{"formula": "surface reaction RuCl(CO)3(ads) + AlH3Cl(ads) → RuHCl(CO)3(ads) + AlH2Cl(ads) on Al-terminated RuAl(100)", "xc": "rev-vdW-DF2", "remark": "this method puts whole depositions too far uphill", "energy change of the surface reaction, each species adsorbed on its own [eV]": 0.64}
{"formula": "clean amorphous Al2O3 surface", "case": "surface Al atom (bonded to 3 O, and to Cl of the adsorbate; 0.1 Å below the adsorbate-free surface's top heavy atom) beside reacted HCl (split into Cl (on Al) and H (on O)), coverage 0.90 × 10¹⁴ cm⁻²", "xc": "PBEsol ΔSCF on r2SCAN+rVV10 geometries", "remark": "its lab check passed, but had no case like this; one small patch, and a learned potential made the glass; its calibration, in a metal, may not carry over; other products may be lower", "Al 2p3/2 binding energy (referenced to the vacuum level of the adsorbate-free surface, calibrated to one measured line) [eV]": 79.74}
{"formula": "[B(OH)F2-OSiH3]⁻ + OH⁻ reaction (B–O bond cleavage, aqueous, cluster model of borosilicate glass)", "case": "3 extra explicit H2O, [etchant] = 1 M, dissociative mechanism", "xc": "ωB97M-V/SMD//B3LYP-D4", "remark": "this method missed its lab check; continuum solvation is poor at so high a charge", "gas-phase electronic contribution to ΔG‡ at 25 °C [kJ mol⁻¹]": 259.0, "implicit solvation term in ΔG‡ (25 °C) [kJ mol⁻¹]": -235.4, "zero-point energy contribution to the Gibbs free energy of activation at 25 °C [kJ mol⁻¹]": 12.9, "thermal enthalpy part of the Gibbs energy barrier at 25 °C [kJ mol⁻¹]": -2.8, "−TΔ‡S (25 °C) [kJ mol⁻¹]": 58.4}
{"formula": "OH-terminated amorphous SiO2 (4.1 OH nm⁻²)", "case": "reaction O-H* + RuCp2 → O-Ru(C5H5)* + CpH (RuCp2 = bis(cyclopentadienyl)ruthenium) at a full inhibitor layer of butylphosphonic acid (bound by BuPO3H2 + OH* → PC4H10O3* + H2O; 3.4 per nm²), less one molecule per cell,, A = 1.45 nm² per cell", "xc": "HSE06-D3(BJ)//r2SCAN+rVV10", "remark": "not checked against measurements; one patch of a glass that a learned potential made; the slab has a lower form", "ΔE, separated reactants → adsorbed products [eV]": 0.95}